DFT results

Formula & Symmetry & Case & Theory & Remark & Result \\
\hline
B3PAsSb (11-20) surface & P3m1 & 6.8 Å thin film & WC & - & E_vac − E_CBM 4.6 eV \\
ZrVC2 & R-3m & (11-20) surface, 6.2 Å film & r2SCAN meta-GGA & - & average distance from each atom to its closest neighbor 1.997 Å; slab thickness between the outermost nuclei 4.800 Å; min. internuclear distance 1.902 Å \\
rhombohedral Bi & R-3m & (11-20) surface, 9.1 Å film & DFT (PBEsol) & doubtful & DOS within ~0.2 eV of EF 0.259 states/eV per atom \\
PtSeTe (11-20) surface & P3m1 & 3.9 Å thin film & DFT (PBEsol) & - & specific surface energy 0.7 J/m² \\
Al2Ga3As3Sb2 & I-4m2 & - & SCAN & - & calculated minimum direct band gap 0.363 eV \\
ordered Hf0.25Ti0.75O2 & P1 & - & HSE06 hybrid DFT & - & calculated band-gap energy 3.8 eV \\
NbN & - & slab cut parallel to the (10-10) plane, thickness ≈ 10 Å & WC & - & DOS within ~0.2 eV of EF 0.514 states/eV per atom \\
PdCo2 (11-20) surface & P-3m1 & 6.6 Å thin film & PET-OMat-S (machine-learned potential) & - & specific surface energy 1.9 J/m² \\